Calculated properties

Formula & Symmetry & System & Method & Remark & Result \\
\hline
the gas-phase dissociation CF3Br⁻ → CF2Br + F⁻ & - & - & ωB97M-V//ωB97X-D3(BJ) & not checked against measurements & energy of dissociation at 0 K 2.70 eV \\
CHCHCHC* dissociation to CCHCHC* + H* at the (211) surface of iridium & - & - & RPBE//rev-vdW-DF2 & not checked against measurements & surface reaction energy ΔE, each adsorbate in its own cell -0.05 eV \\
the gas-phase dissociative ionization e⁻ + ZrCl3(SMe) → ZrCl2(SMe)⁺ + Cl + 2 e⁻ & - & - & r2SCAN-D4//ωB97X-D3(BJ) & not checked against measurements & 0 K thermochemical limit for the reaction 12.19 eV \\
splitting of adsorbed CH3NCH2 into adsorbed CH3NCH and one hydrogen adatom on the silicon-terminated (210) face of TiSi (axis lengths b < c < a) & - & - & harmonic transition-state theory on rev-vdW-DF2 & this method missed its lab check on barriers & log10 k_fwd (s⁻¹) at 200 °C 6.5; log10 k_fwd (s⁻¹) at 300 °C 7.7; log10 k_fwd (s⁻¹) at 400 °C 8.5; log10 of the site-normalized backward rate constant in s⁻¹ at unit coverages, 300 °C 8.8; common logarithm of the reaction probability per molecule striking the surface from the gas at 300 °C 0.0 \\
reaction Hf(N(CH3)2)2(NH2)* → Hf(N(CH3)2)(NH2)* + N(CH3)2* on Hf/N-terminated HfN(100) & - & - & r2SCAN+rVV10//rev-vdW-DF2 & this method puts whole depositions too far uphill; the program warned about an electronic state & surface reaction energy ΔE, each adsorbate in its own cell 0.21 eV \\
α-Al2O3 & R-3c & interstitial Fe, charge +1, spin 3/2, about Ci symmetry, nucleus: Fe with 6 O at 2.06 to 2.08 Å and 2 Al at 2.19 Å, part of the defect and with the most spin & HSE & transition-metal guests' couplings missed their lab check; the orbital term is left out, and may be large & smallest-magnitude eigenvalue of the iron-57 hyperfine A-tensor -11.9 MHz; principal component of the ⁵⁷Fe hyperfine tensor (second largest in magnitude) -22.0 MHz; largest-magnitude principal value of the ⁵⁷Fe hyperfine tensor -33.3 MHz; core-polarization contribution to the ⁵⁷Fe isotropic hyperfine coupling constant -29.4 MHz \\
(0001) surface of β-Si3N4 bearing 6.0 NH2 and 6.0 NH per square nanometer & - & band of the N-H stretch of hydrogen-bonded NH2 bonded to Si (one mode per cell) at the reacting site after the step N-H* + Hf(NEtMe)4 → N-Hf(NEtMe)3* + HNEtMe, 1.5 nm² supercell & rev-vdW-DF2 & not checked against measurements; the product may have lower forms & infrared band strength per cell for out-of-plane polarisation 80 km/mol \\
gas-phase EI fragmentation pathway SiH3(CF3) + e⁻ → SiH2(CF3) + H⁺ + 2e⁻ & - & - & B2GP-PLYP-D3(BJ)//ωB97X-D3(BJ) & not checked against measurements & 0 K thermochemical limit for the reaction 17.45 eV \\
gas-phase dissociative ionization e⁻ + InEt3 → InEt2 + C2H5⁺ + 2 e⁻ & - & - & B2GP-PLYP-D3(BJ)//ωB97X-D3(BJ) & not checked against measurements & 0 K thermochemical limit for the reaction 10.48 eV \\
gas-phase EI fragmentation CFClI + e⁻ → [CFCl]⁺ + I + 2e⁻ & - & - & B2GP-PLYP-D3(BJ)//ωB97X-D3(BJ) & not checked against measurements & 0 K thermochemical limit for the reaction 11.29 eV \\
thermal atomic layer deposition of TiSi2 from Ti[N(CH3)2]4 and then SiH4 on the silicon-terminated C54-TiSi2(111) surface & - & doses: 10 Pa for 2 s then 100 Pa for 10 s, with 5 s purges & a mean-field microkinetic model on optB88-vdW//rev-vdW-DF2 (worse than guessing on published processes) & this model missed its lab check; growth from the precursor alone may be false; the model has no sink for the precursor's carbon, so any that stays limits growth; saturation is unsure, as dense layers rebuild the surface; no growth of TiSi2, with solid SiC favoured; that may be false, as this functional puts deposition too far uphill & net number of Si atoms deposited per unit area per cycle at 100 °C 0.00 atoms/nm²; net number of Ti atoms deposited per unit area per cycle at 100 °C 0.00 atoms/nm² \\
gas-phase ligand exchange between Hf(CH3O)4 and Si2H6 to form HfH(CH3O)3 and CH3OSiH2SiH3 & - & - & PW6B95-D3(BJ)//ωB97X-D3(BJ) & not checked against measurements; the saddle lies below the separated products & enthalpy of the singlet transition state relative to the separated reactants at 298 K 29.3 kJ/mol \\
amorphous 1:3:2 indium-gallium-zinc oxide & - & Ga atom (neighbours O at 1.82, 1.84, 1.84 and 1.86 Å; nearest metal Zn at 2.99 Å; 4.49 Å from the defect) at an O vacancy (charge +1; the missing O was bonded to 2 Ga and 2 Zn; nearest metals Zn at 1.6 Å, Ga at 1.8 Å, Ga at 2.3 Å, Zn at 2.4 Å and Ga at 3.4 Å) & LAK on r2SCAN geometries & a learned potential made the glass; this form is never the stable one in HSE06 & s-like net spin within the atom's PAW radius 0.002 electrons; l = 1 projected spin population in the atom's PAW augmentation sphere 0.003 electrons; local d spin magnetization in the PAW sphere 0.001 electrons \\
Si44N62H26 supercell representing amorphous SiN:H with 20 at% H & - & reaction Si-H + CH3OH → Si-OCH3 + H2 of one molecule with one Si-H bond, for a single site chosen for its low-energy transition state, bond length 1.48 Å, the Si under attack bound to 1 H and 3 N and the departing H to 1 Si & transition-state theory on r2SCAN+rVV10 & not checked against measurements; the glass is a bond-switching model; may be several orders of magnitude too high; no tunnelling or back reaction & decadic logarithm of the rate coefficient in s⁻¹ for a molecule in the site neighbouring the bond at 25 °C -12.2; log₁₀ k_eff (effective rate per bond in s⁻¹, equilibrium with 1 bar gas, 25 °C) -12.2 \\
hydroxylated monoclinic HfO2(-111), with 2.3 terminal OH and 2.3 bridging OH per nm² & - & reaction O-H* + SiMe3(NMe2) → O-SiMe3* + HNMe2 (SiMe3(NMe2) = (dimethylamino)trimethylsilane), 1.31 nm² cell & HSE06-D3(BJ)//r2SCAN+rVV10 & not checked against measurements; the reference surface relaxed to a lower form & ΔE, separated reactants → adsorbed products -1.64 eV; ΔE_rxn (separated reactants → separated products) -1.24 eV; energy cost of desorbing the volatile by-product 0.40 eV \\
OH-terminated SiO2(101) (α-cristobalite, single silanols, 4.9 OH nm⁻²) & - & etch step (*O)Si(OH)3 + H2O(g) → *OH + Si(OH)4(g) (H2O breaking the last Si-O back bond; once the site has reacted with 2 H2O), 1.63 nm² supercell & r2SCAN+rVV10 & - & slab HOMO energy vs. vacuum before the reaction step -8.26 eV; vacuum-referenced lowest unoccupied eigenvalue of the slab prior to the step -1.62 eV; change in surface-normal dipole per cell at the TS vs. the pre-reaction surface (outward positive) 0.06 e Å \\
CH3C(CH2)NC(CH3)NC(CH2)CH3(ads) → CH3C(CH2)NC(CH3)NC(CH2)CH2(ads) + H(ads) on Ni-terminated δ-Ni2Si(100) (axes b < a < c) & - & - & optB88-vdW//rev-vdW-DF2 & not checked against measurements & surface reaction energy ΔE, each adsorbate in its own cell 0.36 eV \\
(Sr, Ta) co-doped anatase TiO2 (1 Sr_Ti + 2 Ta_Ti in 8 f.u.) & - & energetically preferred among sampled configurations, mechanically free, P1 structure & r2SCAN+rVV10 & not checked against measurements & smallest unit-cell parameter 3.778 Å; length of the intermediate cell axis 3.810 Å; length of the longest unit-cell vector 10.566 Å; V_f.u. 38.00 Å³; maximum ionic displacement relative to the ideal sites 0.84 Å \\
amorphous 1:1:4 indium-gallium-zinc oxide & - & Zn atom (bonded to 4 O; 3.93 Å from the defect) at an O vacancy (charge 0; the missing O was bonded to 1 Ga and 2 Zn; nearest metals Ga at 1.5 Å, Zn at 1.7 Å, Zn at 1.7 Å, Zn at 3.4 Å and Zn at 3.4 Å) & r²SCAN & not checked against measurements; a learned potential made the glass; with the core hole its sign may differ & initial-state Zn 1s binding energy relative to the average for zinc in the defect-free film -0.47 eV; Zn 1s binding energy shift in the initial-state approximation, relative to the same atom without the defect -0.06 eV \\
reduced-density amorphous InGaZnO4 (ρ = 5.24 g cm⁻³) & - & O atom (bonded to 2 In and 2 Zn; 3.11 Å from the defect) at interstitial H (charge +1; as a hydroxyl; nearest metals In at 2.6 Å, Zn at 2.6 Å, Ga at 2.7 Å, In at 2.8 Å and Zn at 2.8 Å) & r²SCAN & such values missed their lab check; a learned potential made the glass & ¹⁷O QCC (C_Q) -3.58 MHz; η (EFG) 0.69 \\
H2S adsorbed on bare diamond(100), with symmetric dimers (2×1) & - & coverage 0.99 per nm², intact & RPBE-D3//r2SCAN+rVV10 & the same calculation in r2SCAN+rVV10 missed its lab check; at best metastable, as a reacted form is lower in r2SCAN+rVV10 & binding energy to the surface (negative if bound) -0.22 eV \\
Os (osmium) & P6_3/mmc, no. 194 & unsupported (0001) film with a thickness of 4.97 nm, made, 23 monolayers & RPBE on rescaled r2SCAN geometries & not checked against measurements & E − E_bulk per atom at 0 K 0.099 eV atom⁻¹; (E − E_bulk)/A at 0 K (A the nominal surface area) 2.77 J/m² \\
the asymmetric 52.2° grain boundary (3 -4 0)/(2 -11 10) (Σ75) in fcc Cu & - & - & r²SCAN & may depend on the cell's size & r_max of the interstitial voids (to the nearest nucleus) 2.00 Å \\
Al substitution for Rh at the coincidence-lattice interface between RhAl(110) and O-terminated α-quartz SiO2(0001) & - & antisite at the most stable site, one per 1.25 nm², 10:6 coincidence cell, 0° rotation, SiO2 strained by 0.9% and -1.1% & r²SCAN & an idealized interface, with no sites tried inside the SiO2; the partner has distorted & r_min(Al-Rh), measured from the antisite atom 2.53 Å; shortest Al-Al bond length at the antisite atom 2.84 Å; r_min(Al-O), measured from the antisite atom 3.25 Å; Bader charge of the Al antisite 1.81 e; Voronoi atomic volume of the antisite Al atom 16.7 Å³ \\